According to HISS+SOC, Co1 S1 Se1 Ti3 Zr3 (P-6, No. 174) has a calculated E<sub>g</sub> of 0.00 eV.
At the PBEsol+DMFT level, Co1 Ni2 Pt1 W2 (P4mm, No. 99) shows a calculated E<sub>g</sub> of 0.00 eV.